Formula & Case & Theory & Remark & Defect–wall interaction energy, with attraction counted as positive [eV] & Unsigned energy difference of the defect between the two domains [eV] \\
\hline
P-for-Hf substitution at the (010)-plane 180° ferroelectric domain wall in o-phase (Pca2_1) Hf₀.₅Zr₀.₅O₂ & with the tetragonal pattern reversed and the polar layers in register, which is locally Pbca, cations ordered in planes that alternate along c, charge +1, defect at (0, 0, 0) of the non-polar parent's cell, one defect per 53 Å² of wall & r²SCAN on r²SCAN+rVV10 geometries & not checked against measurements; the defect partly reverses its neighbours; uncorrected for its images' field, which can attract the wall & -0.040 & 0.001 \\
Y substituting for Ga at the 180° domain wall on (11-20) in wurtzite GaN & the armchair inversion boundary, charge 0, one defect per 114 Å² of wall & PBEsol on r²SCAN+rVV10 geometries & not checked against measurements & 0.124 & 0.000 \\